According to r2SCAN+rVV10 with HSE06 band edges + a hydrogenic model with r2SCAN's band mass, S on Sb's site in GaAlSb2 (P-4m2) (an ordered alloy) (remark: spin-orbit coupling matters here, and is left out; this method missed its lab check) has a trap level E_t − E_v (+/0) of 1.08 eV and a donor ionization energy (+/0) of 0.01 eV.

According to DFT-HSE06, a substitutional Ru impurity at the Dy site in Dy2O3 (#206) (lattice site of multiplicity 8 and Wyckoff letter a, bonded to 6 O, bond lengths averaging 2.28 Å) (remark: less sure for a partly filled d or f shell; the host's gap may be too narrow) has a trap level E_t − E_v (2+/+) of 1.85 eV, a trap depth E_c − E_t (2+/+) of 3.62 eV, a trap level E_t − E_v (+/0) of 2.90 eV, a donor ionization energy (+/0) of 2.56 eV, an acceptor ionization energy (0/-) of 3.92 eV and a trap depth E_c − E_t (0/-) of 1.55 eV.